First-principles data

We ran LAK on r²SCAN geometries on cubic BN (F-43m) with Be on 1.56% of the B sites (1.3×10²¹ cm⁻³) (periodic array of neutral dopants, at the undoped r2SCAN lattice, no spin-orbit coupling) (remark: not checked against measurements) and found that its rigid-band E_V − E_F of the undoped host at the same hole density is 0.207 eV and its rigid-band DOS at E_F of the host at the same p-type carrier concentration is 9.7e+21 per eV per cm³.
We ran r2SCAN meta-GGA on heavily doped InP (F-43m) with 1.56% substitution of In by Hg ([Hg] = 3.1×10²⁰ cm⁻³) (ordered neutral dopants, r2SCAN+rVV10 lattice parameters of the pristine host, spin-orbit coupling neglected) (remark: not checked against measurements) and found that its ε_v − ε_F for the undoped host with a jellium background at matched hole concentration is 0.112 eV.
When heavily doped GaP (F-43m) with 1.56% substitution of Ga by Cd ([Cd] = 3.9×10²⁰ cm⁻³) (neutral dopants arranged periodically, fixed undoped r2SCAN cell, without spin-orbit interaction) is calculated with LAK on r²SCAN geometries (remark: not checked against measurements), the rigid-band E_V − E_F of the undoped host at the same hole density is 0.132 eV and the rigid-band DOS at E_F of the host at the same p-type carrier concentration is 4.5e+21 per eV per cm³.
We ran r2SCAN meta-GGA on CdTe (F-43m) with As on 1.56% of the Te sites (2.3×10²⁰ cm⁻³) (periodic array of neutral dopants, at the undoped r2SCAN+rVV10 lattice, no spin-orbit coupling) (remark: not checked against measurements) and found that its valence band maximum relative to the Fermi level is 0.075 eV and its depth of the Fermi level below the CBM is 1.240 eV.
When heavily doped GaSb (F-43m) with 3.12% substitution of Sb by Si ([Si] = 5.5×10²⁰ cm⁻³) (ordered neutral dopants, r2SCAN+rVV10 lattice parameters of the pristine host, spin-orbit coupling neglected) is calculated with r2SCAN meta-GGA (remark: not checked against measurements), the rigid-band E_V − E_F of the undoped host at the same hole density is 0.254 eV and the rigid-band DOS at E_F of the host at the same p-type carrier concentration is 3.4e+21 per eV per cm³.
When bulk BAs (F-43m) in which C substitutes for 6.25% of the As (N_C = 2.3×10²¹ cm⁻³) (neutral dopants arranged periodically, fixed undoped r2SCAN cell, without spin-orbit interaction) is calculated with HSE06 on r²SCAN geometries (remark: not checked against measurements), the ε_v − ε_F for the undoped host with a jellium background at matched hole concentration is 0.612 eV.
We ran LAK on r²SCAN geometries on GaAlAs2 (P-4m2) with Cd on 6.25% of the Al sites (6.8×10²⁰ cm⁻³) (ordered alloy, periodic array of neutral dopants, at the undoped r2SCAN lattice, no spin-orbit coupling) (remark: not checked against measurements) and found that its rigid-band E_V − E_F of the undoped host at the same hole density is 0.185 eV and its rigid-band DOS at E_F of the host at the same p-type carrier concentration is 5.9e+21 per eV per cm³.
We ran r²SCAN on r²SCAN+rVV10 geometries on Nb-doped 2H-MoTe2 (P63/mmc) with 2% of Mo sites substituted (2.6×10²⁰ cm⁻³) (non-SOC calculation, bulk layered phase, ordered array of charge-neutral dopants, undoped lattice constants from r2SCAN+rVV10) (remark: not checked against measurements) and found that its rigid-band E_V − E_F of the undoped host at the same hole density is 0.097 eV and its rigid-band DOS at E_F of the host at the same p-type carrier concentration is 5.3e+21 per eV per cm³.
When ZnTe (F-43m) with N on 3.12% of the Te sites (5.6×10²⁰ cm⁻³) (periodic array of neutral dopants, at the undoped r2SCAN+rVV10 lattice, no spin-orbit coupling) is calculated with LAK on r²SCAN geometries (remark: not checked against measurements), the rigid-band E_V − E_F of the undoped host at the same hole density is 0.161 eV and the rigid-band DOS at E_F of the host at the same p-type carrier concentration is 5.2e+21 per eV per cm³.
We ran r2SCAN meta-GGA on AlAs (F-43m) with C on 6.25% of the As sites (1.4×10²¹ cm⁻³) (periodic array of neutral dopants, at the undoped r2SCAN lattice, no spin-orbit coupling) (remark: not checked against measurements) and found that its rigid-band E_V − E_F of the undoped host at the same hole density is 0.228 eV and its rigid-band DOS at E_F of the host at the same p-type carrier concentration is 9e+21 per eV per cm³.
We ran r2SCAN meta-GGA on InAs (F-43m) with Ca on 6.25% of the In sites (1.1×10²¹ cm⁻³) (periodic array of neutral dopants, at the undoped r2SCAN+rVV10 lattice, no spin-orbit coupling) (remark: not checked against measurements) and found that its rigid-band E_V − E_F of the undoped host at the same hole density is 0.282 eV and its rigid-band DOS at E_F of the host at the same p-type carrier concentration is 6.3e+21 per eV per cm³.
When bulk AlAs (F-43m) in which Si substitutes for 6.25% of the As (N_Si = 1.4×10²¹ cm⁻³) (neutral dopants arranged periodically, fixed undoped r2SCAN cell, without spin-orbit interaction) is calculated with r2SCAN meta-GGA (remark: not checked against measurements), the rigid-band E_V − E_F of the undoped host at the same hole density is 0.228 eV and the rigid-band DOS at E_F of the host at the same p-type carrier concentration is 9e+21 per eV per cm³.